Computed values

We ran PET-MAD, by classical dynamics at 300 K on ScNi2Al2Si (Pmmn, No. 59) (temperature: 1600) and found that its linear CTE at room temperature (MD, universal potential) is 13.8 10⁻⁶/K.